Simulation summary

an O vacancy holding one H in amorphous In-Hf-Zn oxide (In:Hf:Zn = 3:1:2), charge 0, with H bonded to In at 1.92 Å, Hf at 2.21 Å, and 2.59 Å from the nearest O by r²SCAN (remark: a learned potential made the glass) → net atomic charge of H from Bader analysis -0.54 e